First-principles data

Formula, Functional, Remark, Reaction enthalpy ΔrH at T = 298 K [kJ mol⁻¹]
gas-phase reaction CH3NC(CH3)NCH2 → CH3CNCH3 + CH2N, rev-vdW-DF2//PBE0-D3(BJ), not checked against measurements, 304.4
the gas-phase reaction CH3CHCCCH2 → CH2CCCH + CH3, RPBE//PBE0-D3(BJ), not checked against measurements, 320.9